Re adatom on Rh(110) by PBEsol (remark: the same calculation in r2SCAN+rVV10 missed its lab check on metal adatoms; one such structure, met by chance) → atomic adsorption energy with respect to the isolated atom, once incorporated into or reconstructing the surface -8.284 eV
a single W adatom on Cu(110) under 1.5% of biaxial tension by r2SCAN+rVV10 (remark: this method missed its lab check on metal adatoms; functionals disagree on its spin; one such structure, met by chance) → atomic adsorption energy with respect to the isolated atom, once incorporated into or reconstructing the surface -5.001 eV